DFT results

amorphous SiO2 with 4.1 Si-CH3 per nm², surface Si atom (bonded to 3 O and C; 2.7 Å below the adsorbate-free surface's top heavy atom) beside reacted XeF2 (split into Xe (with no bond to the surface), CH3F (with CH3 from the slab, with no bond to the surface) and F (on Si)), coverage 0.69 per nm² by r2SCAN on r2SCAN+rVV10 geometries (remark: one small patch, and a learned potential made the glass; other products may be lower) => Bader charge of Si (ground state) 3.12 e, Bader charge of Si (with the core hole, counting its charge) 3.00 e
dimerized Si(100) (2×1) fully covered by OH/H pairs, one per dimer, with the OH groups in line along one side of the row, surface Si atom (bonded to H and 2 Si, and to O of the adsorbate; 1.4 Å below the adsorbate-free surface's top heavy atom) beside reacted MeSO3H (split into CH4O2S (with no bond to the surface) and O (on Si)), coverage 0.85 per nm² by r2SCAN on r2SCAN+rVV10 geometries (remark: other products may be lower) => Bader charge of Si (ground state) 1.54 e, Bader charge of Si (with the core hole, counting its charge) 0.50 e